First-principles data

Q: What does PBEsol give for CaAuCuGe$_{2}$(100) surface (space group I-4m2) (6.3 Å thick)?
A: The surface energy σ is 1.03 J m-2.

Q: What does optB88-vdW give for MoRuAl (space group I4mm)?
A: The density of states within about 0.4 eV of the Fermi energy is 0.513 states/eV per atom.

Q: What does HSE06 give for Al$_{2}$BPAs$_{2}$(11-20) surface (space group P3m1) (9.4 Å thick)?
A: The calculated smallest direct gap is 1.296 eV.

Q: What does vdW-DF give for V$_{2}$MoFe (space group Pmma) (remark: doubtful: it includes the strain energy of another functional's geometry)?
A: The E$_{form}$ is -0.10 eV/atom.

Q: What does PBEsol give for neutral $\mathrm{Va_{P}}$ (6-fold site) in ZrFe$_{6}$P$_{4}$ (space group P-6m2) (periodic cell with 33 atoms)?
A: The mean outward relaxation of the nearest neighbours around the defect is -0.019 Å and the largest atomic shift in the host crystal is 0.095 Å.

Q: What does r2SCAN give for the (10-10) surface of BaRuV2O8 (space group P-3m1) (9.5 Å film)?
A: The average nearest-neighbour interatomic distance is 1.775 Å, the z$_{max}$ − z$_{min}$ of the slab's atomic positions is 7.685 Å and the minimum interatomic distance is 1.626 Å.

Task: estimate the PET-OMAD-S (machine-learned potential) result for neutral $\mathrm{Rh_{Ge}}$ (5-fold site) in La$_{2}$Rh$_{4}$AlGe$_{3}$ (space group P-4m2) (30-atom supercell, referenced to the pure elements).
Answer: formation energy 1.88 eV

Q: What does r2SCAN give for Tl incorporated on the In sublattice in ScInF4 (space group No. 15) (1 of 6 replaced)?
A: The unit-cell edge length a is 13.46 Å, the lattice constant b is 5.246 Å, the lattice constant c is 5.727 Å, the average nearest-neighbor distance at the 4-coordinate dopant site is 2.760 Å and the relative change in volume per atom is 0.266 %.

Q: What does PBEsol give for BeZnTe2 (space group Pmn21)?
A: The hole effective mass (harmonic mean over directions) is 0.283 mₑ, the Voigt–Reuss–Hill shear modulus is 30.89 GPa, the Hill-averaged Young's modulus is 78.04 GPa, the polycrystalline Poisson's ratio ν (Hill average) is 0.263, the aggregate compressional wave velocity V$_{P}$ is 4.180 km/s and the v$_{t}$ (polycrystal) is 2.370 km/s.

Q: What does r2SCAN+SOC give for $\mathrm{Cu_{Rh}}$ in Zr$_{6}$RhSn (space group Pm-3) (1-in-4 replacement)?
A: The ΔE$_{sub}$ is 1.23 eV.

Q: What does r2SCAN+rVV10 give for the (010) surface of CdHg2S3 (space group Imm2) (12.4 Å film)?
A: The valence band maximum below the vacuum level is 6.06 eV.

Q: What does HSE06 give for NbIr$_{4}$Al$_{5}$(110) surface (space group P4/mmm) (8.4 Å thick) (remark: doubtful: it includes the strain energy of another functional's geometry)?
A: The surface energy σ is 2.23 J m-2.

Q: What does HSE12s give for Co$_{2}$CuAl$_{3}$(101) surface (space group P4/mmm) (8.1 Å thick) (remark: doubtful: the cells may be in different spin or electronic states, so their differences needn't come from the stated change)?
A: The density of states within about 0.2 eV of the Fermi energy is 0.249 states/eV per atom.

Task: estimate the r2SCAN result for a neutral Ge vacancy in CdIn2GeN4 (space group I-42m) (32-atom cell, from the pure elements).
Answer: formation energy 8.75 eV

Q: What does SevenNet-0 (machine-learned potential) give for Al$_{5}$PSb$_{4}$(100) surface (space group I-4) (14.2 Å thick)?
A: The surface energy σ is 0.71 J m-2.

Q: What does GW (G₀W₀@HSE06) give for neutral $\mathrm{Cd_{Hg}}$ in Cd$_{3}$HgS$_{3}$Se (space group Amm2) (periodic cell with 32 atoms)?
A: The calculated maximum gap around the Fermi energy is 1.536 eV and the calculated occupied-unoccupied gap is 1.536 eV.

Task: estimate the HSE06 result for a (110)-oriented slab of Ta$_{3}$Pt$_{4}$ (thickness ≈ 7 Å, Ti substituted for the outermost Ta).
Answer: calculated electronic band gap 0.00 eV

Task: estimate the r2SCAN+rVV10 result for a vanadium atom occupying a Sb lattice site (site 2 of 2) in GeSb$_{2}$Te$_{4}$ (space group R3m) (1-in-8 replacement).
Answer: unit-cell edge length a 4.193 Å, lattice constant c 42.48 Å, average nearest-neighbor distance at the 6-coordinate dopant site 2.857 Å and relative change in volume per atom -2.291 %

Task: estimate the BLYP result for $\mathrm{Na_{Ca}}$ in Ca$_{2}$SnO$_{4}$ (space group Pbam) (1-in-8 replacement) (remark: doubtful: it includes the strain energy of another functional's geometry).
Answer: ΔE$_{sub}$ 4.76 eV

Q: What does MS-PBEl give for $\mathrm{O_{N}}$ in cubic antiperovskite Ni$_{3}$ZnN (1-in-8 replacement) (remark: doubtful: it includes the strain energy of another functional's geometry)?
A: The ΔE$_{sub}$ is -0.81 eV.

Q: What does r2SCAN give for neutral $\mathrm{Va_{Ag}}$ (next to 4 Ag and 6 Al) in YAg$_{5}$Al$_{7}$ (space group C2) (26-atom supercell, referenced to the pure elements)?
A: The formation energy is 0.67 eV.

Q: What does PBEsol give for neutral $\mathrm{Zr_{Zn}}$ in Zr$_{4}$ZnO$_{2}$ (space group P2$_{1}$/m) (periodic cell with 28 atoms)?
A: The density of states within about 0.4 eV of the Fermi energy is 0.513 states/eV per atom.

Q: What does r2SCAN give for NaLiO$_{2}$ (space group P-6m2)?
A: The mixing energy relative to LiO and NaO in the P-6m2 structure is 182.2 meV/atom.

Task: estimate the vdW-DF3-opt1 result for Sc$_{2}$Cu$_{2}$Sn(110) surface (space group Cmmm) (15.8 Å thick).
Answer: work function φ 3.54 eV